Task: estimate the r2SCAN+rVV10 result for a Mg(0001)/hexagonal GaN(11-20) stack, fit 4 (remark: this method failed a lab check: work of separation).
Answer: work of separation 1.58 J/m²